* NaNCO [Cm, #8]: DFT-PBE me* 0.66 m₀
* HfZrSn2O8 [Pmm2]: DFT-r2SCAN me* 0.82 m₀
* Y2ScAlO6 [R3, #146]: DFT-PBE me* 1.33 m₀
* Ti2PtNiGe2 [R3m, #160]: DFT (LDA) me* 2.50 m₀
* HfZrCl8 [P2]: vdW-DF-C09 (remark: doubtful) me* 5.74 m₀
* ScGe2SbS5 [P3m1, #156]: DFT (LDA) (remark: doubtful) me* 0.73 m₀
* W2SSe2Te [Cm, #8], 2D sheet, 2 layers: rev-vdW-DF2 me* 0.49 m₀
* RbSn4P3O12 [F-43c]: DFT-PBE (remark: doubtful) me* 1.34 m₀